First-principles data

- orthorhombic CsTl₂MgF₅ (space group Immm, #71): r²SCAN formation enthalpy -2.78 eV atom⁻¹
- orthorhombic KB₃H₈ (space group Cmcm, #63): r²SCAN formation enthalpy -0.26 eV atom⁻¹
- orthorhombic Zr₆C₄Sb (space group Cmcm, #63): r²SCAN formation enthalpy -0.95 eV atom⁻¹
- rhombohedral Ca₂Rh₃Au (space group R-3m, #166): r²SCAN formation enthalpy -0.53 eV atom⁻¹
- tetragonal Zr₃TaFe₄ (space group P4/mmm, #123): r²SCAN formation enthalpy -0.03 eV atom⁻¹
- tetragonal Y₂ScAlC (space group P4/mmm, #123): r²SCAN formation enthalpy -0.57 eV atom⁻¹
- orthorhombic LaPtZn₂Ga (space group Imm2, #44): r²SCAN formation enthalpy -0.72 eV atom⁻¹
- C8H11Cl2N3O4 (space group P-1): r2SCAN+rVV10 formation enthalpy -0.41 eV atom⁻¹
- tetragonal Hf₅Fe₃ (space group P4/mmm, #123): r²SCAN formation enthalpy -0.05 eV atom⁻¹
- Rh2PdSi (space group P4/mmm): r²SCAN formation enthalpy -0.50 eV atom⁻¹
- tetragonal Ca₂ZrIr₄Ge₃ (space group P-4m2, #115): r²SCAN formation enthalpy -0.78 eV atom⁻¹
- orthorhombic Na₂PbInCl₅ (space group Cmc2₁, #36): r2SCAN+rVV10 formation enthalpy -1.57 eV atom⁻¹
- orthorhombic La₃Zn₂In₃ (space group Cmcm, #63): r²SCAN formation enthalpy -0.58 eV atom⁻¹
- monoclinic Sr₅Mn₂N₆ (space group C2/c, #15): r²SCAN formation enthalpy -0.85 eV atom⁻¹
- trigonal BaCu₃GaS₄ (space group P3₂21, #154): r²SCAN formation enthalpy -0.94 eV atom⁻¹
- rhombohedral Ni₃Co₃S₈ (space group R-3m, #166): r²SCAN formation enthalpy -0.54 eV atom⁻¹
- fcc Ni: r²SCAN formation enthalpy 0.00 eV atom⁻¹
- hexagonal Y₂Ir₃Ge (space group P6₃/mmc, #194): r²SCAN formation enthalpy -0.89 eV atom⁻¹
- tetragonal Mn₅B₃ (space group I4/mcm, #140): r²SCAN formation enthalpy -0.31 eV atom⁻¹
- La2Pd4SbP3 (space group P-4m2): r²SCAN formation enthalpy -0.97 eV atom⁻¹
- orthorhombic Nb₉Mn₂Ge₈ (space group Pnma, #62): r²SCAN formation enthalpy -0.43 eV atom⁻¹
- orthorhombic Rb₂Li₂ZrTe₄ (space group C222, #21): r2SCAN+rVV10 formation enthalpy -1.20 eV atom⁻¹
- trigonal Ag₄Ga₂Al₃ (space group P3m1, #156): r²SCAN formation enthalpy 0.04 eV atom⁻¹
- hexagonal HfZrInC (space group P-6m2, #187): r²SCAN formation enthalpy -0.83 eV atom⁻¹